First-principles data

a (100)-oriented Pd3Se2 surface [Cmcm] (7.1 Å film) was studied in r²SCAN+SOC (remark: doubtful: it includes the strain energy of another functional's geometry), where its E_surf equals 0.6 J/m2.
Within r²SCAN+rVV10, a (0001)-oriented CrBa3N3 surface [P63/m] (5.4 Å film) is found to have an E_surf of 0.7 J/m2.
a (100)-oriented NiIrSrSb2 surface [P4/nmm] (9.1 Å film) was studied in PBEsol, where its E_surf equals 0.9 J/m2.
The (101) surface of Ti3Bi [I4/mcm] (11.8 Å film) was studied in LDA (remark: doubtful: it includes the strain energy of another functional's geometry), where its E_surf equals 1.7 J/m2.
Within HSE06, a (0001)-oriented AuPt2Te3 surface [P-3m1] (5.1 Å film) (remark: doubtful: it includes the strain energy of another functional's geometry) is found to have an E_surf of 0.2 J/m2.
Within HSE06, a (100)-oriented Pd2PtHf surface [I4/mmm] (5.9 Å film) (remark: doubtful: it includes the strain energy of another functional's geometry) is found to have an E_surf of 2.0 J/m2.
a (11-20)-oriented HCoOCl surface [P63mc] (4.9 Å film) was studied in r2SCAN, where its E_surf equals 0.4 J/m2.
a (100)-oriented CsCl2 surface [I4/mmm] (9.4 Å film) was studied in r2SCAN, where its E_surf equals 0.2 J/m2.
a (111)-oriented Ni3Rh surface [Pm-3m] (6.2 Å film) was studied in PET-OMat-S (machine-learned potential), where its E_surf equals 1.9 J/m2.
Within PBEsol, a (11-20)-oriented Pd3Co surface [R-3m] (6.7 Å film) is found to have an E_surf of 2.0 J/m2.
Within rigid-ion Morse (force field), the (100) surface of Sr2ZrTiO6 [I4/m] (11.2 Å film) is found to have an E_surf of 1.7 J/m2.
a (110)-oriented AuScBaTe3 surface [Cmcm] (12.5 Å film) was studied in PBEsol (remark: doubtful: the cells may differ in a second way, such as a distortion that only some of them made, so their differences needn't come from the stated change), where its E_surf equals 0.4 J/m2.
a (100)-oriented Sn4Ni surface [P4/nbm] (12.5 Å film) was studied in PBEsol, where its E_surf equals 0.8 J/m2.
a (010)-oriented W2Nb2TaSi10 surface [Fmmm] (8.0 Å film) was studied in PET-OMat-S (machine-learned potential), where its E_surf equals 2.0 J/m2.
Within r2SCAN, a (110)-oriented Al2MnCr surface [P4mm] (4.1 Å film) (remark: doubtful) is found to have an E_surf of 1.2 J/m2.
Within MACE-MPA-0 (machine-learned potential), a (110)-oriented CsCl-type ZnSc surface (9.3 Å film) is found to have an E_surf of 1.3 J/m2.
a (100)-oriented CaKClBr2 surface [Cmcm] (8.4 Å film) was studied in HISS+SOC (remark: doubtful: it includes the strain energy of another functional's geometry), where its E_surf equals 0.3 J/m2.
Within r2SCAN, a (110)-oriented AlRh5Ti4 surface [P4/mmm] (6.2 Å film) is found to have an E_surf of 2.1 J/m2.
a (100)-oriented ZrAsS surface [Immm] (8.9 Å film) was studied in PET-MAD-S 1.6 (machine-learned potential), where its E_surf equals 1.3 J/m2.
Within CHGNet 0.3.0 (machine-learned potential), a (010)-oriented ZrFe2SrO6 surface [Pmn21] (11.0 Å film) (remark: not the ground state) is found to have an E_surf of 0.6 J/m2.
a (110)-oriented Al3Co2Ti surface [P4/mmm] (7.9 Å film) was studied in HSE06 (remark: doubtful: it includes the strain energy of another functional's geometry), where its E_surf equals 1.6 J/m2.
The (110) surface of MgLaSi2 [I41/amd] (4.5 Å film) was studied in r²SCAN+SOC (remark: doubtful: it includes the strain energy of another functional's geometry), where its E_surf equals 1.1 J/m2.
Within MS-B86bl, a (010)-oriented HfFe2PbO6 surface [Pmn21] (11.1 Å film) (remark: not the ground state; doubtful: it includes the strain energy of another functional's geometry) is found to have an E_surf of 0.4 J/m2.
Within PBEsol, a (110)-oriented Co3Rh surface [P4/mmm] (3.6 Å film) is found to have an E_surf of 2.7 J/m2.
Within PBEsol, a (010)-oriented Al7Ga2W2 surface [C2/m] (4.1 Å film) is found to have an E_surf of 1.6 J/m2.
Within PBEsol, the (010) surface of AgAlS2 [Pna21] (11.8 Å film) is found to have an E_surf of 0.5 J/m2.
a (110)-oriented BiAgSr2 surface [Fm-3m] (11.2 Å film) was studied in HSE06 (remark: doubtful: it includes the strain energy of another functional's geometry), where its E_surf equals 0.5 J/m2.
a (010)-oriented PtCoLa2Ge4 surface [Amm2] (10.7 Å film) was studied in SevenNet-0 (machine-learned potential), where its E_surf equals 0.9 J/m2.
Within r²SCAN+SOC, a (110)-oriented AlZnAgSc surface [F-43m] (9.1 Å film) is found to have an E_surf of 1.2 J/m2.
a (100)-oriented Cu2GeSSe2 surface [Cmc21] (11.5 Å film) was studied in BLYP (remark: doubtful: it includes the strain energy of another functional's geometry), where its E_surf equals 0.1 J/m2.
a (001)-oriented MoTiSi4 surface [C2/m] (7.1 Å film) was studied in r2SCAN, where its E_surf equals 1.3 J/m2.
The (110) surface of HfZrMoIr [F-43m] (9.2 Å film) was studied in r²SCAN+SOC (remark: doubtful: it includes the strain energy of another functional's geometry), where its E_surf equals 2.4 J/m2.